Simulation summary

polar orthorhombic (Pca21) ZrO2 with Nb on 12.5% of the cation sites and compensating vacancies on 3.12% of the cation sites, stress-free, one quasi-random Zr27Nb4O64 cell by r2SCAN+rVV10 → average dynamical charge of Nb, Born (transverse) 6.17 e, average dynamical charge of Zr, Born (transverse) 5.41 e, average dynamical charge of O, Born (transverse) -2.67 e
Pca2₁ HfO$_2$ with 3.12% Nb on cation sites and 1.56% N on anion sites, stress-free, one quasi-random Hf31NbO63N cell by r2SCAN+rVV10 → average dynamical charge of Nb, Born (transverse) 5.95 e, average dynamical charge of Hf, Born (transverse) 5.22 e, average dynamical charge of O, Born (transverse) -2.61 e, average dynamical charge of N, Born (transverse) -3.16 e